DFT results

HSE06+D3(BJ) predicts that ZrTiTe4 in P2/m (+3.6% shear strain between [010] and [100]) (remark: doubtful) has a density of states within about 0.2 eV of the Fermi level of 0.245 states/eV per atom.
HISS gives Al<sub>2</sub>InSbAs<sub>2</sub> in Cm a theoretical smallest direct gap of 1.866 eV.
HSE06 predicts that CuFr<sub>5</sub>O<sub>2</sub>Po in P4/mmm (+1% [110] uniaxial strain) has a theoretical smallest direct gap of 1.312 eV.
PBEsol predicts that Cd2Ge2AsP3 in C2 has a volume of 23 Å³ per atom.
HSE06 gives Ca2CuO2F2 in I4/mmm a volume of 13 Å³ per atom.
PET-MAD-S 1.6 (machine-learned potential) predicts that TiB3N4 in Pm has a volume of 8 Å³ per atom.
PBEsol predicts that CsK2Rb2F5 in C2/m (-3% uniaxial strain along [001], other dimensions held) has an energy relative to the unstrained cell of 2.640 meV/atom and a uniaxial stress, positive in tension of -1.318 GPa.
MACE-MPA-0 (machine-learned potential) predicts that Pt<sub>2</sub>ZnSi<sub>2</sub> in C2/m has a bulk modulus of 149 GPa.